First-principles data

Crystal & Case & Theory & Mean distance from B to 3 O neighbours (for the defect's B) [Å] \\
\hline
low quartz (silicon(IV) oxide) & B_Si–Na_i pair, charge +1, C1 symmetry & PBEsol at r2SCAN's lattice & 1.378 \\